Calculated properties

ScWN2 (P-1), neutral W vacancy
functional: r²SCAN+rVV10
change in total cell magnetization due to one vacancy: 0.00 μ_B

YMnSi (P4/nmm, No. 129)
functional: DFT-PBEsol
E$_{f}$: -0.59 eV atom⁻¹

AgCd$_{2}$GaSe$_{2}$S$_{2}$ (Cm, No. 8)
functional: DFT-HSE06
calculated min. direct gap: 0.98 eV
calculated band gap including spin-orbit coupling: 0.96 eV

NiZnAl$_{4}$ (I4$_{1}$/amd, No. 141), wavelength: 633, thickness: 10
functional: r²SCAN, from the optical spectrum
Drude plasma frequency: 7.02 eV

LaAgAl2 (Cmcm), (110) surface
functional: DFT-r2SCAN
surface energy γ: 1.19 J m⁻²

Y7Cu16NiO32 (P1)
functional: r²SCAN+U
compression modulus: 164 GPa

Mg4CdTe5 (P3m1), (11-20) surface
functional: band alignment in G0W0 (on r²SCAN's bands)
E$_{vac}$ − E$_{VBM}$ at the G0W0 level: 6.70 eV
EA (G0W0): 3.71 eV

silver tantalate (AgTaO$_{3}$) (C2/m, No. 12), (001) facet
functional: band alignment in G0W0 (on r²SCAN's bands)
remark: about 1.4 eV more on a face of like energy
E$_{vac}$ − E$_{VBM}$ at the G0W0 level: 6.81 eV
EA (G0W0): 3.29 eV

lead tellurate (PbTeO$_{4}$) (Pbcn, No. 60)
functional: DFT-r2SCAN
volume: 15.9 Å³/atom

Cu$_{3}$TaTe$_{2}$S$_{2}$ (Cmm2, No. 35)
functional: DFT-r2SCAN
magnetic moment: 0.00 Bohr magnetons per atom

Ba$_{2}$Cu$_{2}$S$_{3}$ (C2/m, No. 12)
functional: DFT-HSE06
volume: 26.2 Å³/atom

Ba$_{3}$Ag$_{11}$ (Immm, No. 71)
functional: DFT-r2SCAN
E$_{f}$: -0.18 eV atom⁻¹